C18H10Cl2O2Se2 (space group No. 2), under 1 GPa by rVV10 (remark: doubtful) -> hole effective mass mh* harmonically averaged over directions 4.526 mₑ